DFT results

TaMgSr2O6 (Fm-3m) | r²SCAN | magnetic moment per atom: 0.10 μB/atom
Sr2AlRuO6 (Fm-3m) | r²SCAN | magnetic moment per atom: 0.00 μB/atom
Bi4Mn6O19 (I23) | r2SCAN+U | magnetic moment per atom: 0.55 μB/atom
La3In3Al2 (Cmcm) | r²SCAN | magnetic moment per atom: 0.23 μB/atom
V2EuCeO8 (I-4m2) | r²SCAN | magnetic moment per atom: 0.58 μB/atom
double perovskite CoSr2TeO6 | r2SCAN+U | magnetic moment per atom: 0.00 μB/atom
Co3Zr2 (Fdd2) | r²SCAN | magnetic moment per atom: 0.00 μB/atom
CuRaTe2O7 (Ama2) | r2SCAN+U | magnetic moment per atom: 0.00 μB/atom